First-principles data

With scalar-relativistic r2SCAN, we obtain for an isolated pair of neutral Mn and Se atoms (lowest electronic state found) a highest occupied orbital energy (0.25 Å apart) of -3.01 eV, a highest occupied orbital energy (0.3 Å apart) of -4.20 eV, a highest occupied orbital energy (0.35 Å apart) of -1.80 eV, a highest occupied orbital energy (0.4 Å apart) of -2.59 eV, a highest occupied orbital energy (0.45 Å apart) of -2.35 eV and a highest occupied orbital energy (0.5 Å apart) of -2.08 eV.
Calculations on the isolated neutral Hf–Hf diatomic system (lowest electronic state identified) with scalar-relativistic r2SCAN yield a highest occupied orbital energy (1.5 Å apart) of -3.41 eV, a highest occupied orbital energy (1.6 Å apart) of -3.04 eV, a highest occupied orbital energy (1.8 Å apart) of -3.27 eV, a highest occupied orbital energy (2 Å apart) of -3.36 eV and a highest occupied orbital energy (2.2 Å apart) of -3.69 eV.
Calculations on a single gas-phase pair of neutral As and Tc atoms (lowest electronic state identified) with scalar-relativistic r2SCAN yield a highest occupied orbital energy (2.2 Å apart) of -4.18 eV.
With scalar-relativistic r2SCAN, we obtain for a single gas-phase pair of neutral Na and K atoms (lowest electronic state identified) a highest occupied orbital energy (0.125 Å apart) of -4.32 eV, a highest occupied orbital energy (0.15 Å apart) of -4.64 eV, a highest occupied orbital energy (0.2 Å apart) of -4.97 eV, a highest occupied orbital energy (0.25 Å apart) of -4.96 eV, a highest occupied orbital energy (0.3 Å apart) of -4.67 eV and a highest occupied orbital energy (0.35 Å apart) of -5.21 eV.
Calculations on an isolated pair of neutral Ca and Te atoms (lowest electronic state found) with scalar-relativistic r2SCAN yield a highest occupied orbital energy (1.2 Å apart) of -3.41 eV, a highest occupied orbital energy (1.3 Å apart) of -3.33 eV, a highest occupied orbital energy (1.4 Å apart) of -2.67 eV, a highest occupied orbital energy (1.5 Å apart) of -3.64 eV, a highest occupied orbital energy (1.6 Å apart) of -3.70 eV and a highest occupied orbital energy (1.8 Å apart) of -3.76 eV.
With scalar-relativistic r2SCAN, we obtain for a single gas-phase pair of neutral He and Ne atoms (lowest electronic state identified) a highest occupied orbital energy (0.6 Å apart) of -4.22 eV, a highest occupied orbital energy (0.7 Å apart) of -4.03 eV, a highest occupied orbital energy (0.8 Å apart) of -4.31 eV, a highest occupied orbital energy (0.9 Å apart) of -5.41 eV, a highest occupied orbital energy (1 Å apart) of -6.96 eV and a highest occupied orbital energy (1.1 Å apart) of -8.51 eV.
Calculations on an isolated pair of neutral Ir and Au atoms (lowest electronic state found) with scalar-relativistic r2SCAN yield a highest occupied orbital energy (1 Å apart) of -5.38 eV, a highest occupied orbital energy (1.1 Å apart) of -5.59 eV, a highest occupied orbital energy (1.2 Å apart) of -5.53 eV, a highest occupied orbital energy (1.3 Å apart) of -4.73 eV, a highest occupied orbital energy (1.4 Å apart) of -4.70 eV and a highest occupied orbital energy (1.5 Å apart) of -4.67 eV.
With scalar-relativistic r2SCAN, we obtain for a single gas-phase pair of neutral Mo and Te atoms (lowest electronic state identified) a highest occupied orbital energy (1.4 Å apart) of -4.06 eV, a highest occupied orbital energy (1.5 Å apart) of -4.24 eV, a highest occupied orbital energy (1.6 Å apart) of -4.55 eV, a highest occupied orbital energy (1.8 Å apart) of -3.73 eV, a highest occupied orbital energy (2 Å apart) of -3.92 eV and a highest occupied orbital energy (2.2 Å apart) of -4.18 eV.
Calculations on an isolated pair of neutral N and Ge atoms (lowest electronic state found) with scalar-relativistic r2SCAN yield a highest occupied orbital energy (0.125 Å apart) of -2.51 eV, a highest occupied orbital energy (0.15 Å apart) of -2.46 eV, a highest occupied orbital energy (0.2 Å apart) of -2.44 eV, a highest occupied orbital energy (0.25 Å apart) of -1.73 eV, a highest occupied orbital energy (0.3 Å apart) of -1.91 eV and a highest occupied orbital energy (0.35 Å apart) of -2.18 eV.
Calculations on an isolated pair of neutral Cr and Ga atoms (lowest electronic state found) with scalar-relativistic r2SCAN yield a highest occupied orbital energy (1.2 Å apart) of -4.11 eV, a highest occupied orbital energy (1.3 Å apart) of -4.07 eV, a highest occupied orbital energy (1.4 Å apart) of -3.81 eV, a highest occupied orbital energy (1.5 Å apart) of -3.65 eV, a highest occupied orbital energy (1.6 Å apart) of -4.25 eV and a highest occupied orbital energy (1.8 Å apart) of -3.85 eV.
Calculations on a single gas-phase pair of neutral Cd and Te atoms (lowest electronic state identified) with scalar-relativistic r2SCAN yield a highest occupied orbital energy (1.4 Å apart) of -6.49 eV, a highest occupied orbital energy (1.5 Å apart) of -6.29 eV, a highest occupied orbital energy (1.6 Å apart) of -6.13 eV, a highest occupied orbital energy (1.8 Å apart) of -5.86 eV, a highest occupied orbital energy (2 Å apart) of -5.62 eV and a highest occupied orbital energy (2.2 Å apart) of -5.40 eV.
Calculations on an isolated pair of neutral Tc atoms (lowest electronic state found) with scalar-relativistic r2SCAN yield a highest occupied orbital energy (1.3 Å apart) of -3.27 eV, a highest occupied orbital energy (1.4 Å apart) of -3.10 eV, a highest occupied orbital energy (1.5 Å apart) of -3.07 eV, a highest occupied orbital energy (1.6 Å apart) of -3.31 eV, a highest occupied orbital energy (1.8 Å apart) of -3.70 eV and a highest occupied orbital energy (2 Å apart) of -3.72 eV.
With scalar-relativistic r2SCAN, we obtain for a single gas-phase pair of neutral W and Pt atoms (lowest electronic state identified) a highest occupied orbital energy (0.45 Å apart) of -2.89 eV, a highest occupied orbital energy (0.5 Å apart) of -3.50 eV, a highest occupied orbital energy (0.6 Å apart) of -3.87 eV, a highest occupied orbital energy (0.7 Å apart) of -4.53 eV, a highest occupied orbital energy (0.8 Å apart) of -4.91 eV and a highest occupied orbital energy (0.9 Å apart) of -4.89 eV.
With scalar-relativistic r2SCAN, we obtain for a single gas-phase pair of neutral O and Ir atoms (lowest electronic state identified) a highest occupied orbital energy (1.1 Å apart) of -3.49 eV, a highest occupied orbital energy (1.2 Å apart) of -4.00 eV, a highest occupied orbital energy (1.3 Å apart) of -4.65 eV, a highest occupied orbital energy (1.4 Å apart) of -5.30 eV and a highest occupied orbital energy (1.5 Å apart) of -5.85 eV.
Calculations on a single gas-phase pair of neutral Cd and Pt atoms (lowest electronic state identified) with scalar-relativistic r2SCAN yield a highest occupied orbital energy (0.4 Å apart) of -4.68 eV, a highest occupied orbital energy (0.45 Å apart) of -5.25 eV, a highest occupied orbital energy (0.5 Å apart) of -5.93 eV, a highest occupied orbital energy (0.6 Å apart) of -6.29 eV, a highest occupied orbital energy (0.7 Å apart) of -6.29 eV and a highest occupied orbital energy (0.8 Å apart) of -6.46 eV.
Calculations on a single gas-phase pair of neutral Cu and Cd atoms (lowest electronic state identified) with scalar-relativistic r2SCAN yield a highest occupied orbital energy (2.2 Å apart) of -4.34 eV and a highest occupied orbital energy (2.4 Å apart) of -4.43 eV.
Calculations on a single gas-phase pair of neutral B and Pd atoms (lowest electronic state identified) with scalar-relativistic r2SCAN yield a highest occupied orbital energy (1.5 Å apart) of -4.62 eV.
Calculations on a single gas-phase pair of neutral Os and Pb atoms (lowest electronic state identified) with scalar-relativistic r2SCAN yield a highest occupied orbital energy (1 Å apart) of -5.93 eV, a highest occupied orbital energy (1.1 Å apart) of -5.94 eV, a highest occupied orbital energy (1.2 Å apart) of -5.68 eV, a highest occupied orbital energy (1.3 Å apart) of -5.40 eV, a highest occupied orbital energy (1.4 Å apart) of -5.18 eV and a highest occupied orbital energy (1.5 Å apart) of -4.94 eV.
Calculations on a single gas-phase pair of neutral P and Cr atoms (lowest electronic state identified) with scalar-relativistic r2SCAN yield a highest occupied orbital energy (0.5 Å apart) of -2.95 eV, a highest occupied orbital energy (0.6 Å apart) of -4.47 eV, a highest occupied orbital energy (0.7 Å apart) of -5.13 eV, a highest occupied orbital energy (0.8 Å apart) of -4.80 eV, a highest occupied orbital energy (0.9 Å apart) of -3.85 eV and a highest occupied orbital energy (1 Å apart) of -3.41 eV.
Calculations on a single gas-phase pair of neutral Al and Zr atoms (lowest electronic state identified) with scalar-relativistic r2SCAN yield a highest occupied orbital energy (1.8 Å apart) of -3.76 eV, a highest occupied orbital energy (2 Å apart) of -3.88 eV, a highest occupied orbital energy (2.2 Å apart) of -3.80 eV and a highest occupied orbital energy (2.4 Å apart) of -3.78 eV.
With scalar-relativistic r2SCAN, we obtain for an isolated pair of neutral B and Au atoms (lowest electronic state found) a highest occupied orbital energy (0.2 Å apart) of -5.93 eV, a highest occupied orbital energy (0.25 Å apart) of -5.86 eV, a highest occupied orbital energy (0.3 Å apart) of -5.57 eV, a highest occupied orbital energy (0.35 Å apart) of -5.22 eV, a highest occupied orbital energy (0.4 Å apart) of -5.02 eV and a highest occupied orbital energy (0.45 Å apart) of -4.93 eV.
Calculations on a single gas-phase pair of neutral Zn and Te atoms (lowest electronic state identified) with scalar-relativistic r2SCAN yield a highest occupied orbital energy (0.7 Å apart) of -2.00 eV, a highest occupied orbital energy (0.8 Å apart) of -3.68 eV, a highest occupied orbital energy (0.9 Å apart) of -6.39 eV, a highest occupied orbital energy (1 Å apart) of -6.80 eV, a highest occupied orbital energy (1.1 Å apart) of -7.08 eV and a highest occupied orbital energy (1.2 Å apart) of -7.22 eV.
With scalar-relativistic r2SCAN, we obtain for a single gas-phase pair of neutral Cr and Se atoms (lowest electronic state identified) a highest occupied orbital energy (1.2 Å apart) of -4.59 eV, a highest occupied orbital energy (1.3 Å apart) of -4.14 eV, a highest occupied orbital energy (1.4 Å apart) of -4.07 eV, a highest occupied orbital energy (1.5 Å apart) of -3.88 eV, a highest occupied orbital energy (1.6 Å apart) of -4.00 eV and a highest occupied orbital energy (1.8 Å apart) of -4.31 eV.
With scalar-relativistic r2SCAN, we obtain for a single gas-phase pair of neutral Te and I atoms (lowest electronic state identified) a highest occupied orbital energy (0.35 Å apart) of -2.39 eV, a highest occupied orbital energy (0.4 Å apart) of -3.09 eV, a highest occupied orbital energy (0.45 Å apart) of -5.64 eV, a highest occupied orbital energy (0.5 Å apart) of -6.18 eV, a highest occupied orbital energy (0.6 Å apart) of -4.36 eV and a highest occupied orbital energy (0.7 Å apart) of -4.44 eV.
Calculations on an isolated pair of neutral Mn and Ru atoms (lowest electronic state found) with scalar-relativistic r2SCAN yield a highest occupied orbital energy (0.25 Å apart) of -2.80 eV, a highest occupied orbital energy (0.3 Å apart) of -4.25 eV, a highest occupied orbital energy (0.35 Å apart) of -3.89 eV, a highest occupied orbital energy (0.4 Å apart) of -3.55 eV, a highest occupied orbital energy (0.45 Å apart) of -3.65 eV and a highest occupied orbital energy (0.5 Å apart) of -3.66 eV.
Calculations on a single gas-phase pair of neutral Zn and Mo atoms (lowest electronic state identified) with scalar-relativistic r2SCAN yield a highest occupied orbital energy (0.3 Å apart) of -3.99 eV, a highest occupied orbital energy (0.35 Å apart) of -2.76 eV, a highest occupied orbital energy (0.4 Å apart) of -3.69 eV, a highest occupied orbital energy (0.45 Å apart) of -4.20 eV, a highest occupied orbital energy (0.5 Å apart) of -4.32 eV and a highest occupied orbital energy (0.6 Å apart) of -4.23 eV.
With scalar-relativistic r2SCAN, we obtain for the isolated neutral Sr–Sr diatomic system (lowest electronic state identified) a highest occupied orbital energy (0.7 Å apart) of -3.44 eV, a highest occupied orbital energy (0.8 Å apart) of -3.38 eV, a highest occupied orbital energy (0.9 Å apart) of -3.17 eV, a highest occupied orbital energy (1 Å apart) of -3.34 eV, a highest occupied orbital energy (1.1 Å apart) of -3.66 eV and a highest occupied orbital energy (1.2 Å apart) of -3.74 eV.
Calculations on a single gas-phase pair of neutral Fe and Mo atoms (lowest electronic state identified) with scalar-relativistic r2SCAN yield a highest occupied orbital energy (1.2 Å apart) of -2.37 eV, a highest occupied orbital energy (1.3 Å apart) of -2.70 eV, a highest occupied orbital energy (1.4 Å apart) of -2.93 eV, a highest occupied orbital energy (1.5 Å apart) of -3.09 eV, a highest occupied orbital energy (1.6 Å apart) of -3.20 eV and a highest occupied orbital energy (1.8 Å apart) of -3.63 eV.
Calculations on an isolated pair of neutral Ba and Lu atoms (lowest electronic state found) with scalar-relativistic r2SCAN yield a highest occupied orbital energy (0.4 Å apart) of -3.73 eV, a highest occupied orbital energy (0.45 Å apart) of -4.18 eV, a highest occupied orbital energy (0.5 Å apart) of -4.46 eV, a highest occupied orbital energy (0.6 Å apart) of -1.51 eV, a highest occupied orbital energy (0.7 Å apart) of -2.10 eV and a highest occupied orbital energy (0.8 Å apart) of -2.92 eV.
Calculations on a single gas-phase pair of neutral Mn and In atoms (lowest electronic state identified) with scalar-relativistic r2SCAN yield a highest occupied orbital energy (0.3 Å apart) of -5.17 eV, a highest occupied orbital energy (0.35 Å apart) of -5.92 eV, a highest occupied orbital energy (0.4 Å apart) of -5.95 eV, a highest occupied orbital energy (0.45 Å apart) of -5.78 eV, a highest occupied orbital energy (0.5 Å apart) of -5.86 eV and a highest occupied orbital energy (0.6 Å apart) of -4.61 eV.
Calculations on a single gas-phase pair of neutral Ga and Pt atoms (lowest electronic state identified) with scalar-relativistic r2SCAN yield a highest occupied orbital energy (1.4 Å apart) of -4.73 eV, a highest occupied orbital energy (1.5 Å apart) of -4.87 eV, a highest occupied orbital energy (1.6 Å apart) of -4.99 eV, a highest occupied orbital energy (1.8 Å apart) of -5.17 eV and a highest occupied orbital energy (2 Å apart) of -5.22 eV.
With scalar-relativistic r2SCAN, we obtain for a single gas-phase pair of neutral Ge and In atoms (lowest electronic state identified) (remark: the basis may hold a barely bound electron too tightly) a highest occupied orbital energy (0.45 Å apart) of -0.66 eV.